DFT results

Crystal; Case; Theory; Remark; Relative energy (polar Pca2_1 film = 0) [meV per formula unit]
t-phase Hf0.5Zr0.5O2 (P42/nmc) with 6.25% Er (cation-site basis) and 1.56% compensating O vacancies (O-site basis); in-plane cell vectors of the polar phase's (111) plane scaled by -2% biaxial strain, own orientation of lowest energy, one special quasi-random Hf15Zr15Er2O63 cell; r2SCAN+rVV10; "this method missed its lab check; the tetragonal cell is distorted, and is tetragonal only on average"; -1.1
polar orthorhombic (Pca21) HfO2 with Gd on 6.25% of the cation sites and compensating vacancies on 1.56% of the O sites; in-plane cell vectors of the polar phase's (001) plane scaled by -2% biaxial strain, own orientation of lowest energy, one special quasi-random Hf30Gd2O63 cell; r2SCAN+rVV10; not checked against measurements; -24.3
Ga:ZrO2 in the antipolar Pbca phase, 6.25 cation% Ga, with compensating V_O on 1.56% of O sites; in-plane cell vectors of the polar phase's (001) plane scaled by +1% biaxial strain, own orientation of lowest energy, one special quasi-random Zr30Ga2O63 cell; LDA; not checked against measurements; -0.3